Calculated properties

bixbyite In2O3 [Ia-3], Ag on In's site, charge +1, spin 1/2, on the In site with 6 O at a mean 2.18 Å, about Ci symmetry, nucleus: In with 6 O at 2.12 to 2.26 Å, 3.37 Å from the atom with the most spin, mean of 2 alike / PBEsol on HSE06 geometries (remark: the isotropic part lacks core polarization) / Fermi contact hyperfine parameter a of ¹¹⁵In: -42.6 MHz / b(¹¹⁵In) (A∥ = a + 2b): 0.83 MHz